DFT-PBEsol gives Pd₈Cu₃ (space group C2/m) a volume of 13.8 Å³ per atom.

WC gives Sc substituting for Sr (13-fold site) in Ba5Sr5Mg2 (space group C2/m) (1 in 15) a density of states within about 0.4 eV of the Fermi level of 1.286 states/eV per atom.